Computed values

## InGaZnO₄ with an amorphous structure, O atom (of a hydroxyl; neighbours Ga at 1.93 Å (which has 4 O), Ga at 1.95 Å (5 O); H at 0.978 Å; 0.98 Å from the defect) at interstitial H (charge +1; as a hydroxyl; nearest metals Ga at 2.4 Å, Ga at 2.5 Å, Zn at 2.7 Å, Ga at 3.0 Å and Ga at 3.1 Å), 1 eV broadening, energy scale calibrated to ZnO's measured peak
r2SCAN with half a core hole results
remark: not checked against measurements; a learned potential made the glass
absorption cross-section at the only O K-edge peak: 1.91 Mb